Simulation summary

FrCsTeCl₆ (F-43m) by HSE06 -> excess enthalpy over a mechanical mixture of Fm-3m Fr₂TeCl₆ and Fm-3m Cs₂TeCl₆ 0.342 meV per atom